crystal, case, method, remark, "log10 θeq of the intact molecule at 250 °C, neglecting reactions"
amorphous SiO2 with 4.1 OH per nm², "pyridine adsorbed, 1.45 nm² cell, gas at 10 Pa", transition-state theory on r2SCAN+rVV10, not checked against measurements; one patch of a glass that a learned potential made; the slab has a lower form, -1.9